Calculated properties

LuZn2 (space group No. 74), (110) slab, slab thickness = 3.7 Å | r2SCAN meta-GGA (remark: doubtful) | density of states within about 0.2 eV of the Fermi level: 0.889 states/eV per atom